First-principles data

rutile TiO₂(100) surface (P4₂/mnm, No. 136), t_film = 4.6 Å
functional: LDA
electron affinity: 5.20 eV
measured: TiO2 (rutile, P42/mnm): electron affinity 4 eV

AlMoB MAB phase, neutral Mo vacancy (VMo), 30-atom host supercell, chemical potentials taken from the elemental phases
functional: PBEsol
formation energy: 2.88 eV

ordered HfZn₀.₅Hg₀.₅O₃ (R3, No. 146)
functional: PBEsol
formation energy: -2.46 eV per atom

ordered Cd₀.₅Mg₀.₅S₀.₇₅Se₀.₂₅ (Pmm2, No. 25), substitutional Bi on the Mg site (BiMg) (next to 4 S), 25% Bi-doped
functional: LDA
remark: doubtful
net spin moment of the cell: 0.278 μB
largest spin moment on one atom: 0.086 μB

HfSc5FeSb2 (Amm2)
functional: PBE
volume: 21.7 Å³ per atom

rock-salt BaSe (Fm-3m), (001) surface, 13.1 Å film
functional: HSE06@PBE
ionization energy: 4.83 eV
measured: BaSe (cubic, Fm-3m): ionisation energy 4.7 eV (298 K, photoelectric threshold)

LiNbO3-type TaLiO₃
functional: PBEsol
remark: doubtful
lattice constant c: 13.78 Å
measured: a = 5.154, c = 13.784 Å (rhombohedral R3c)

Li₃PS₄(100) surface (I4̄2m, No. 121), t_film = 11.2 Å
functional: PBE
computed smallest direct gap: 2.175 eV

LiCu2Cd (P63/mmc), (10-10) surface, 7.3 Å film
functional: PBEsol
surface energy: 1.35 J/m²

Zr3Ga2 (P4/mbm), (100) surface, 10.9 Å film
functional: PBE
work function: 3.27 eV

ScTaGe4 (F222), (110) surface, 6.7 Å film
functional: MACE-MPA-0 (machine-learned potential)
surface energy: 1.29 J/m²

WMoSe2Te2 (P3m1), neutral Se vacancy (next to 3 Mo), 24-atom cell
functional: rev-vdW-DF2
computed gap between filled and empty levels: 0.102 eV

NiAs-type BiPt (P6₃/mmc, No. 194)
functional: PBE
remark: doubtful
density of states within about 0.2 eV of the Fermi level: 0.474 states/eV per atom

ordered PtS₀.₅Se₁.₅ (P3m1, No. 156)
functional: r2SCAN+SOC
density of states within about 0.4 eV of the Fermi level: 0.185 states/eV per atom

ordered Mg₀.₅Zn₀.₅O (Cm, No. 8), substitutional Cu on the Zn site (CuZn), -1.5% biaxial strain in the (101̄0) plane (cubic {211}), 1 in 9 substituted
functional: PBE
net spin moment of the cell: 1 μB
largest spin moment on one atom: 0.726 μB

CrSBr (Pmmn, No. 59), sheet, 1-layer
functional: HSE03
ionization energy: 6.88 eV

cubic SnMg₂
functional: PBEsol
density of states within about 0.4 eV of the Fermi level: 0.127 states/eV per atom

β-AlLi, substitutional Zn on the Al site (ZnAl), 3.12% Zn-doped
functional: r²SCAN
remark: doubtful
density of states within about 0.4 eV of the Fermi level: 0.093 states/eV per atom

wurtzite GaP(112̄0) surface, t_film = 7.7 Å
functional: PET-OMAD-S (machine-learned potential)
surface energy: 0.79 J/m²
measured: GaP (F-43m): surface energy 1.5 J/m² (single crystal, (110) face, indentation bend fracture)

hexagonal diamond Si(112̄0) surface (P6₃/mmc, No. 194), 11.4 Å layer with hydrogen surface passivation
functional: PW91
electron affinity: 3.55 eV

6H-ZnS (P63mc), (10-10) surface, 10.9 Å film
functional: PET-OMat-S (machine-learned potential)
surface energy: 0.73 J/m²

alpha-PbO2-type SnO2 (Pbcn), (001) surface, 5.3 Å film
functional: PBEsol
mean distance to the nearest neighbour: 2.000 Å
distance between the film's outermost nuclei: 4.350 Å
shortest distance between two atoms: 1.971 Å

TiPS3 (R-3), sheet, 3 layers
functional: optB86b-vdW
remark: doubtful
magnetic moment: 0.13 μB per atom

ordered Si₂.₅Ge₀.₅C₂ (Cm, No. 8), neutral C vacancy (VC) (site 2 of 2), 30-atom host supercell, chemical potentials taken from the elemental phases
functional: PET-OMat-S (machine-learned potential)
formation energy: 3.32 eV

ordered Ge₀.₅Si₀.₅C (R3m, No. 160)
functional: PET-OMAD-S (machine-learned potential)
volume: 11.5 Å³ per atom

AlBiSc₂O₆ (R3̄, No. 148)
functional: revPBE
electron effective mass: 1.65 electron masses

CuAgS(010) surface (Cmcm, No. 63), t_film = 13.5 Å
functional: PBEsol
electron affinity: 4.60 eV

Ge3Si3N8 (Cc), C substituting for N (site 1 of 8), 1 in 16
functional: HSE06@PBE
remark: doubtful
computed widest gap near the Fermi level: 2.286 eV

ordered PtSSe₀.₅Te₀.₅ (Pm, No. 6)
functional: PBE+D3(BJ)
lattice constant a: 4.750 Å
lattice constant b: 3.756 Å
lattice constant c: 6.507 Å
β of the conventional cell: 90.11 °

AlGa₂P₃(100) surface (Imm2, No. 44), t_film = 5.8 Å
functional: PBE
remark: doubtful: it includes the strain energy of another functional's geometry
surface energy: 0.87 J/m²

Nb4V2C3 (C2/m), (110) surface, 9.0 Å film
functional: PBE
surface energy: 2.99 J/m²

NiCoSi₄ (R3̄m, No. 166), neutral Co-on-Si antisite (CoSi) (next to 4 Ni), 48-atom host supercell, chemical potentials taken from the elemental phases
functional: PBEsol
remark: doubtful: it includes the strain energy of another functional's geometry
formation energy: 1.02 eV